Calculated properties

* low-density non-crystalline InGaZnO4 (mass density 4.75 g/cm³), H atom (neighbours Ga at 1.58 Å (which has 3 O), Zn at 1.96 Å (3 O); nearest O at 2.79 and 2.85 Å) at an O vacancy holding one H (charge -1; as H on metal; the missing O was bonded to 1 In, 1 Ga and 1 Zn; nearest metals Zn at 1.6 Å, Ga at 2.0 Å, In at 2.5 Å, Ga at 3.2 Å and Zn at 3.7 Å): r²SCAN (remark: such values missed their lab check, which had only other elements; a learned potential made the glass; metals trap two of the electrons, and in HSE06 such forms are almost never as stable as charge +1) C_Q(²H) 0.084 MHz, EFG asymmetry parameter η 0.08